{"formula": "Rb2KTl3Cl6", "sg": "C2/m, No. 12", "xc": "r2SCAN+rVV10", "atomic volume [Å³ per atom]": 32.9}
{"formula": "ordered V3Ga0.5Al0.5", "sg": "Pm-3, No. 200", "xc": "r2SCAN with spin–orbit coupling", "m_orb(V) for M ∥ [111] [μB]": -0.018, "m_orb(V) for M ∥ [2 −1 −1] [μB]": -0.019}
{"formula": "PuBr2Cl2", "sg": "Cmmm", "xc": "r2SCAN+rVV10", "calculated band-gap energy [eV]": 0.96}
{"formula": "SrNiAl9", "sg": "P6_3/mmc, No. 194", "xc": "DFT-r2SCAN", "ε2 at 3 eV excluding the intraband (Drude) term": 17, "ε2 at 5 eV excluding the intraband (Drude) term": 4.2}
{"formula": "CdGaON", "sg": "Pca2_1, No. 29", "xc": "DFT-r2SCAN", "number of electrons in occupied 2p states per O atom": 5.2, "centre of gravity of the occupied O 2p states with respect to the top of the valence band [eV]": -2.80, "number of electrons in occupied 2p states per N atom": 4.4, "centre of gravity of the occupied N 2p states with respect to the top of the valence band [eV]": -2.18}
{"formula": "NiCu2", "sg": "P-3m1, No. 164", "xc": "DFT-r2SCAN", "logarithmic derivative of the magnetic moment with respect to volume": 3.97, "incompressibility K [GPa]": 182}
{"formula": "CdSnBrCl3", "sg": "Cmcm", "xc": "r2SCAN+rVV10", "intralayer electron effective mass [mₑ]": 0.38, "conduction-band density-of-states effective mass [mₑ]": 1.9, "effective density of states in the conduction band at room temperature [cm^-3]": 6.5e+19, "energy of the next conduction band above the lowest one [eV]": 0.46, "mh [mₑ]": 1.0, "hole effective mass parallel to the layers [mₑ]": 0.77}
{"formula": "SrPdSnGe2", "sg": "I4mm, No. 107", "xc": "DFT-r2SCAN", "spectral position of the reflectivity minimum [nm]": 600, "reflectivity at the dip [%]": 50}